DFT results

At the HSE06 level, CuCsCl2 [Pa-3, cubic] shows a calculated direct gap Eg^dir of 4.94 eV. Experiment gives UOSe (P4/nmm) an ordered moment of 2.2 μB (for U, 4.2 K). At the r²SCAN+rVV10 level, UOSe [P4/nmm] shows a largest site-resolved magnetic moment of 1.72 μB, a magnetisation μ0M of 0.44 T, a Fermi-level spin polarization magnitude of 100 % and a FM stabilisation energy against the most favourable competing order of 7 meV per magnetic atom. At the r²SCAN level, FeO [P-1] shows a magnetization M of 0.00 μ_B/atom. According to r²SCAN, MgB2C2 [Imm2] has a ρ of 2.47 g/cm3, a decomposition energy ΔEd (compound minus competing phases) of 53 meV/atom, a cohesive energy of 6.04 eV/atom and a D(EF) of 0.01 per eV per atom. According to r²SCAN+U, UPaRaO6 [P4/nmm, tetragonal] has a ΔHf of -3.64 eV/atom. At the HSEsol level, Cu2BH3S4 [Cm, monoclinic] shows a calculated direct gap Eg^dir of 3.41 eV, a ρ of 3.31 g/cm3 and a decomposition energy ΔEd (compound minus competing phases) of -11 meV/atom. At the r²SCAN level, CuFe3O5F [Pc] shows a calculated bandgap of 1.23 eV. According to HSE06, NaK3H4 [Pm-3m, cubic] has a calculated bandgap of 3.25 eV.